Computed values

## α-Al2O3 in R-3c, interstitial Cu, charge +1, atom: Al with 6 O at 1.85 to 2.00 Å and 1 Cu at 2.18 Å, 2.2 Å from the defect
PBEsol ΔSCF on r2SCAN geometries results
remark: such values missed their lab check, which had only other elements
Al 2p BE shift vs. pristine crystal: 0.43 eV